HSE06+D3(BJ) run on W at the Hf site near the interface of a-HfO₂ on ML WSe₂, 7-coordinated site (all O) in amorphous HfO₂, 2.7 Å away from interface 1 (remark: one site in one model; shallow levels aren't counted) finished: lowest-energy charge state when the Fermi level lies at the monolayer WSe₂ valence-band edge = 2 e, energetically favored charge state for a Fermi energy at the bottom of the conduction band of single-layer WSe₂ = 0.00 e